Ca<sub>2</sub>Mg<sub>2</sub>HfScGe<sub>4</sub> (space group Amm2), biaxially strained by +1.6% in the (001) plane by DFT (PBEsol) → calculated band gap 0.0 eV
NKN (space group R3) by PBE0 → calculated band gap 6.1 eV